Calculated properties

We ran HSE06+SOC on holes in BaPt2S4 (P21/m) and found that its thermopower at room temperature for a doping level of 1e+18 cm⁻³ is 669 uV/K, its thermopower at room temperature for a doping level of 1e+19 cm⁻³ is 470 uV/K, its thermopower at room temperature for a doping level of 1e+20 cm⁻³ is 273 uV/K and its thermopower at room temperature for a doping level of 1e+21 cm⁻³ is 88 uV/K. When CB electrons in tetragonal PdY$_{2}$BaO$_{5}$ (P4/mbm) is calculated with r2SCAN+SOC, the thermopower at 600 K for a doping level of 1e+18 cm⁻³ is -805 uV/K, the thermopower at 600 K for a doping level of 1e+19 cm⁻³ is -606 uV/K, the thermopower at 600 K for a doping level of 1e+20 cm⁻³ is -408 uV/K and the thermopower at 600 K for a doping level of 1e+21 cm⁻³ is -208 uV/K. We ran r2SCAN meta-GGA on rhombohedral InSc$_{3}$S$_{6}$ (R3) (remark: without LO-TO splitting) and found that its top zone-centre optical mode is 347 cm-1. We ran r2SCAN+rVV10 on Ba2InSbO (P21/m) and found that its rms atomic displacement of barium per Cartesian direction at 0 K is 0.041 angstrom, its rms atomic displacement of indium per Cartesian direction at 0 K is 0.042 angstrom, its rms atomic displacement of antimony per Cartesian direction at 0 K is 0.042 angstrom and its rms atomic displacement of oxygen per Cartesian direction at 0 K is 0.064 angstrom.